{"compound": "Ti2Ta2C3", "space_group": "C2/m", "method": "DFT-PBEsol", "E_form [eV atom⁻¹]": -0.8}
{"compound": "CrFeCoRu", "space_group": "Pmm2", "system": "4/4 superlattice", "method": "DFT-r2SCAN", "remark": "doubtful", "E_form [eV atom⁻¹]": 0.1}
{"compound": "Ag₂ZnCdInGa", "space_group": "Pm", "system": "1/1 superlattice", "method": "r2SCAN+SOC", "remark": "doubtful: it includes the strain energy of another functional's geometry", "E_form [eV atom⁻¹]": 0.0}
{"compound": "cubic perovskite strontium germanate", "method": "DFT-PBEsol", "E_form [eV atom⁻¹]": -2.4}
{"compound": "Ir₄GaSn₂Pb", "space_group": "P6̄m2", "system": "1/1 superlattice", "method": "DFT-r2SCAN", "E_form [eV atom⁻¹]": -0.1}
{"compound": "Rh₂Ag", "space_group": "P3̄m1", "method": "DFT-PBEsol", "E_form [eV atom⁻¹]": 0.2}
{"compound": "Sc₂AgMg", "space_group": "Cmcm", "method": "DFT (LDA)", "remark": "doubtful: it includes the strain energy of another functional's geometry", "E_form [eV atom⁻¹]": -0.2}
{"compound": "Zr₃Ti₃CN₂", "space_group": "P3̄1m", "system": "2/2 superlattice", "method": "DFT-PBEsol", "E_form [eV atom⁻¹]": -1.1}
{"compound": "Cu₃FeS₄", "space_group": "P4̄3m", "method": "DFT-PBEsol", "E_form [eV atom⁻¹]": -0.3}
{"compound": "Mg3ZnSeSTe2", "space_group": "Pmm2", "system": "1 + 1 superlattice", "method": "DFT-r2SCAN", "E_form [eV atom⁻¹]": -1.1}
{"compound": "TaCoPtAl", "space_group": "Pmma", "method": "WC", "remark": "doubtful: it includes the strain energy of another functional's geometry", "E_form [eV atom⁻¹]": -0.5}
{"compound": "LaCuHgAu", "space_group": "Amm2", "system": "1/1 superlattice", "method": "DFT-HSE06", "E_form [eV atom⁻¹]": -0.4}
{"compound": "KAu₂As", "space_group": "I4̄2d", "method": "DFT-PBEsol", "E_form [eV atom⁻¹]": -0.2}
{"compound": "NiIr₂Si₂", "space_group": "P3̄m1", "method": "RPA@r2SCAN", "E_form [eV atom⁻¹]": -0.5}
{"compound": "PdAl", "space_group": "Pnma", "method": "SOGGA11", "remark": "doubtful: it includes the strain energy of another functional's geometry", "E_form [eV atom⁻¹]": -0.8, "measured": "PdAl (phase not stated): formation enthalpy -39 kcal/mol (298 K)"}
{"compound": "Ag₄InGa", "space_group": "C2/m", "system": "2/2 superlattice", "method": "r2SCAN+SOC", "remark": "doubtful: it includes the strain energy of another functional's geometry", "E_form [eV atom⁻¹]": 0.0}